Task: estimate the r²SCAN result for MgAlGaSnAs4 (space group I-4) (at 2 GPa) (remark: without LO-TO splitting).
Answer: highest zone-center phonon 347 cm-1